## beta-Ga2O3, Sb substitutional on Ga, charge +1, spin 1/2, on the Ga site with 6 O at a mean 2.00 Å, about Cs symmetry, nucleus: O with 3 Ga at 1.89 to 2.12 Å and 1 Sb at 2.17 Å, 2.17 Å from the atom with the most spin, mean of 2 alike
HSE06 results
remark: this charge is never the stable one
isotropic ¹⁷O hyperfine coupling a: -98.5 MHz
axial ¹⁷O hyperfine coupling b (A∥ = a + 2b): -14.1 MHz
quadrupole coupling eQVzz/h of ¹⁷O: -2.17 MHz
field-gradient asymmetry η: 0.54
net spin on the atom (in its Voronoi cell): 0.090 electrons
net s spin on the atom (in its PAW sphere): 0.011 electrons

## SiO2(101) (α-cristobalite, 4.9 single silanols/nm²), reaction O-AlMe2* + MeOH → O-AlMe(OMe)* + CH4 (co-reactant's ligand exchange; following O-H* + AlMe3 → O-AlMe2* + CH4; the grafted Al is bonded to one O and one OH of the surface), simulation cell of area 1.63 nm²
transition-state theory on HSE06-D3(BJ)//r2SCAN+rVV10 with a CCSD(T) cluster correction results
remark: r2SCAN+rVV10 missed its lab check on barriers
log10 of the rate constant of crossing the barrier in s⁻¹ (from the adsorbed state, 100 °C): 0.1
log10 of the rate constant of crossing the barrier in s⁻¹ (from the adsorbed state, 200 °C): 2.6
log10 of the rate constant of crossing the barrier in s⁻¹ (from the adsorbed state, 300 °C): 4.3
log10 of the rate constant of crossing the barrier in s⁻¹ (from the adsorbed state, 400 °C): 5.4

## HfZrO4 (Pc), vacancy–Ga complex (V_O–Ga_Hf), polar orthorhombic phase, Hf and Zr in alternate (001) planes, charge -2, spin 1/2, on the O site with 2 Hf and 1 Zr at a mean 2.11 Å, about C1 symmetry, nucleus: O with 2 Zr at 2.10 to 2.15 Å and 1 Hf at 2.14 Å, 4.08 Å from the atom with the most spin
DD-PBE0 on HSE06 geometries results
isotropic ¹⁷O hyperfine coupling a: -13.2 MHz
axial ¹⁷O hyperfine coupling b (A∥ = a + 2b): -1.78 MHz
quadrupole coupling eQVzz/h of ¹⁷O: -1.24 MHz
net spin on the atom (in its Voronoi cell): 0.014 electrons

## reaction SiH2Cl2* → SiH2Cl* + Cl* on Si-terminated MnP-type RhSi(011) (axes b < a < c) precovered with 8.8 Cl per nm², A = 1.58 nm²
RPBE//rev-vdW-DF2 results
energy of the transition state relative to the gas-phase reactant: 3.06 eV

## hexagonal GaN, Zn–F complex (Zn_Ga–F_N), charge 0, spin 1/2, about C1 symmetry, nucleus: N with 4 Ga at 1.94 to 1.96 Å, 1.96 Å from the atom with the most spin, the higher in isotropic coupling's size of 2 such
PBEsol on HSE06 geometries results
remark: this charge is never the stable one
isotropic ¹⁴N hyperfine coupling a: 27.6 MHz
axial ¹⁴N hyperfine coupling b (A∥ = a + 2b): 2.62 MHz
quadrupole coupling eQVzz/h of ¹⁴N: -0.14 MHz
net spin on the atom (in its Voronoi cell): 0.062 electrons

## wurtzite AlN, W substitutional on Al, total magnetization (μB): 4 for q = -1, 5 for q = -2
HSE06 results
remark: such energies were too low in their lab check
vertical photoionization energy (electron release from charge -2): 1.42 eV
vertical emission energy if radiative (hole capture at charge -2): 4.18 eV

## Co diffusion along the Σ17 (410)[001] symmetric tilt grain boundary in fcc Cu
r2SCAN results
remark: this method missed its lab check
segregation energy from its most stable site in bulk Cu (negative if bound): -0.12 eV

## gaseous AsH2(hmds), name: (bis(trimethylsilyl)amino)arsine
G0W0@ωB97X-D3(BJ)//ωB97X-D3(BJ) results
binding energy of occupied level 7 (counted from the highest, with levels of like energy grouped): 12.9 eV
binding energy of occupied level 8 (counted from the highest, with levels of like energy grouped): 13.5 eV
binding energy of occupied level 9 (counted from the highest, with levels of like energy grouped): 13.8 eV
binding energy of occupied level 10 (counted from the highest, with levels of like energy grouped): 14.3 eV
binding energy of occupied level 11 (counted from the highest, with levels of like energy grouped): 14.7 eV
binding energy of occupied level 12 (counted from the highest, with levels of like energy grouped): 15.1 eV